Simulation summary

Task: estimate the HSE06 result for NaAg₄GaO₄ (space group No. 20).
Answer: calculated least direct gap 1.62 eV

Q: What does HSE06 give for BaSrLaI₇ (space group No. 12)?
A: The calculated least direct gap is 3.44 eV.

Task: estimate the PBE result for CsAlI₄ (space group No. 88).
Answer: calculated least direct gap 3.11 eV

Task: estimate the PBE result for KFe₂S₃ (space group No. 63).
Answer: calculated least direct gap 0.73 eV

Task: estimate the PBE0 result for Tl₃ZrF₇ (space group No. 42).
Answer: calculated least direct gap 5.81 eV, calculated band gap with spin-orbit coupling 5.46 eV, density 6.34 g/cm³ and energy above competing phases 16 meV/atom

Task: estimate the HSE06 result for SiBr₂F₂ (space group No. 42).
Answer: calculated least direct gap 6.43 eV, density 2.10 g/cm³ and energy above competing phases 21 meV/atom

Q: What does HSE06 give for LiZrRhPb (space group No. 216)?
A: The calculated least direct gap is 2.21 eV.

Task: estimate the HSE06 result for WTe₂ (space group No. 160).
Answer: calculated least direct gap 1.45 eV

Task: estimate the r²SCAN+rVV10 result for VHSe₂ (space group No. 194) (without spin polarization).
Answer: calculated least direct gap 1.73 eV

Q: What does HSE06 give for YTeBr (space group Pmmn)?
A: The calculated least direct gap is 2.17 eV.

Q: What does HSE06 give for Li₄Sn₃O₈ (space group No. 12)?
A: The calculated least direct gap is 4.26 eV.

Measurements on CsSb (P212121) find a band gap of 0.8 eV.
Q: What does HSE06 give for CsSb (space group No. 19)?
A: The calculated least direct gap is 1.11 eV.

Task: estimate the HSE06 result for BaSnWN4 (space group I-4).
Answer: calculated least direct gap 3.43 eV, density 5.94 g/cm³ and energy above competing phases 132 meV/atom

Task: estimate the HSE06 result for AgZrF6 (space group P-1).
Answer: calculated least direct gap 2.96 eV

Q: What does HSE06 give for RbSc₂SbS₅ (space group No. 12)?
A: The calculated least direct gap is 2.15 eV.

Task: estimate the HSE06 result for La₄O₄Te₃I₄ (space group No. 3).
Answer: calculated least direct gap 1.84 eV